We ran transition-state theory on HSE06-D3(BJ)//r²SCAN+rVV10 on the reaction O-[C4H12NSi]* + MoO2Cl2 → O-MoOCl2(O[C4H12NSi])* at a full inhibitor layer of bis(dimethylamino)dimethylsilane (bound by SiMe2(NMe2)2 + H* → SiC4H12N* + C2H7N; 2.1 per nm²) on amorphous SiO2 surface bearing 4.1 OH groups per nm² (1.45 nm² periodic slab, gas held at 10 Pa) (remark: not checked against measurements; one patch of a glass that a learned potential made; the product can fall back, so it assumes a further step that takes 1 s; the slab has a lower form; with estimated vibrations) and found that its log10(net TOF / s⁻¹) at 250 °C, without competing reactions is -12.8, its log10(net TOF / s⁻¹) at 400 °C, without competing reactions is -11.3 and its log10(net TOF / s⁻¹) at 550 °C, without competing reactions is -11.7. We ran transition-state theory on rev-vdW-DF2//r²SCAN+rVV10 on the reaction Mo(CO)6 → Mo(CO)5* + CO at a full inhibitor layer of 1,2,4-triazole (bound by triazole + NH2* → C2H2N3* + NH3; 3.4 per nm²) on a-Si3N4 with 4.3 NH2/nm² and 4.3 NH/nm² (1.16 nm² periodic slab, gas held at 10 Pa) (remark: not checked against measurements; its edge-sharing tetrahedra may be unusually reactive; one patch of a glass that a learned potential made; the slab has a lower form; with estimated vibrations) and found that its log10(net TOF / s⁻¹) at 150 °C, without competing reactions is -16.8, its log10(net TOF / s⁻¹) at 250 °C, without competing reactions is -13.7 and its log10(net TOF / s⁻¹) at 350 °C, without competing reactions is -11.5. When the reaction HfCp(NMe2)3 → Hf(C5H5)(NMe2)2* + NMe2* (HfCp(NMe2)3 = (cyclopentadienyl)tris(dimethylamido)hafnium) at a full inhibitor layer of CF3COOH (bound by CF3COOH → C2O2F3* + ½ H2; 6.1 per nm²) on bare Cu(111) surface (1.48 nm² periodic slab, gas held at 10 Pa) is calculated with transition-state theory on rev-vdW-DF2//r²SCAN+rVV10 (remark: not checked against measurements; a lower path may exist; from a constrained structure, not a true saddle; the adsorbed precursor is ionized, so this holds only at about one per cell; the final products' energy is unknown; the inhibitors move aside, over an unknown barrier; with estimated vibrations), the log10(net TOF / s⁻¹) at 150 °C, without competing reactions is -70.4, the log10(net TOF / s⁻¹) at 250 °C, without competing reactions is -58.0 and the log10(net TOF / s⁻¹) at 350 °C, without competing reactions is -49.6. When the reaction HfCp(NMe2)3 → C11H22HfN3* + H* (by C-H scission; HfCp(NMe2)3 = (cyclopentadienyl)tris(dimethylamido)hafnium) at a full inhibitor layer of trimethoxy(propyl)silane (bound by Si(nPr)(OMe)3 → SiC6H15O3* + ½ H2; 1.9 per nm²), less one molecule per cell, on bare Ru(0001) surface (1.57 nm² periodic slab, gas held at 10 Pa) is calculated with transition-state theory on r²SCAN+rVV10 (remark: not checked against measurements; assumes that the H is carried off; with estimated vibrations), the log10(net TOF / s⁻¹) at 150 °C, without competing reactions is 4.1, the log10(net TOF / s⁻¹) at 250 °C, without competing reactions is 4.1 and the log10(net TOF / s⁻¹) at 350 °C, without competing reactions is 4.0. When the reaction O-H* + HfCl4 → O-HfCl3* + HCl at a full inhibitor layer of butylphosphonic acid (bound by BuPO3H2 + OH* → PC4H10O3* + H2O; 5.4 per nm²), less one molecule per cell, on amorphous Al2O3 surface bearing 7.2 OH groups per nm² (1.11 nm² periodic slab, gas held at 10 Pa) is calculated with transition-state theory on rev-vdW-DF2//r²SCAN+rVV10 (remark: not checked against measurements; from a constrained structure, not a true saddle; one patch of a glass that a learned potential made; the products lie above the transition state; the reference layer relaxed to a lower form; the slab has a lower form; the top may be a constrained point on the way into the layer; with estimated vibrations), the log10(net TOF / s⁻¹) at 150 °C, without competing reactions is -3.6, the log10(net TOF / s⁻¹) at 250 °C, without competing reactions is -2.6 and the log10(net TOF / s⁻¹) at 350 °C, without competing reactions is -2.0. When the reaction O-H* + Ru(dmpd)2 → O-Ru(dmpd)* + Hdmpd (Ru(dmpd)2 = bis(2,4-dimethylpentadienyl)ruthenium) on amorphous HfO2 with 6.7 OH per nm² (1.19 nm² cell, gas at 10 Pa) is calculated with transition-state theory on optB88-vdW//r²SCAN+rVV10 (remark: r2SCAN+rVV10 missed its lab check on sticking probabilities; an approximate top, which may be no true saddle; one patch of a glass that a learned potential made; the saddle may be that of another motion), the log10(net TOF / s⁻¹) at 150 °C, without competing reactions is -3.4, the log10(net TOF / s⁻¹) at 250 °C, without competing reactions is -0.5, the log10(net TOF / s⁻¹) at 350 °C, without competing reactions is -0.2 and the log10(net TOF / s⁻¹) at 450 °C, without competing reactions is -0.3. We ran transition-state theory on rev-vdW-DF2//r²SCAN+rVV10 on the reaction HfCp(NMe2)3 → Hf(C5H5)(NMe2)2* + NMe2* (HfCp(NMe2)3 = (cyclopentadienyl)tris(dimethylamido)hafnium) at a full inhibitor layer of benzenethiol (bound by PhSH → C6H5* + S* + ½ H2; 2.0 per nm²) on bare W(110) surface (1.48 nm² periodic slab, gas held at 10 Pa) (remark: not checked against measurements; the inhibitors move aside, over an unknown barrier; the product can fall back, so it assumes a further step that takes 1 s; with estimated vibrations) and found that its log10(net TOF / s⁻¹) at 150 °C, without competing reactions is -28.4, its log10(net TOF / s⁻¹) at 250 °C, without competing reactions is -26.8 and its log10(net TOF / s⁻¹) at 350 °C, without competing reactions is -25.7.